Computed values

polar orthorhombic hafnia-type HfO2 (110)–Cr (110) interface / r2SCAN+rVV10 (remark: this method failed a lab check: a work of adhesion's change between two substrates) / work of separation: 2.26 J/m² / work of adhesion (at most twice the metal's surface energy): 2.26 J/m² / contact angle: 106 degrees
cubic Co3O4 (110)/cubic InP (110) interface / r2SCAN+rVV10 / work of separation: 1.46 J/m² / shortest distance across: 1.65 Å / interface dipole: 0.508 eV
cubic Na (110)/monoclinic Nb6C5 (021) interface / r2SCAN+rVV10 / work of separation: 1.36 J/m² / shortest distance across: 2.45 Å / contact potential: -0.494 eV
P-6m2 MoP(10-10) on Fm-3m NbN(100) / r2SCAN+rVV10 / work of separation: 3.27 J/m² / shortest distance across: 2.50 Å / contact potential: 2.11 eV